Calculated properties

Compound; Space group; Functional; Electron mass m* in the basal (ab) plane [m_0]; me* along c [m_0]
Tl2ZnSnSe4; I-42m; r²SCAN+rVV10; 0.44; 0.40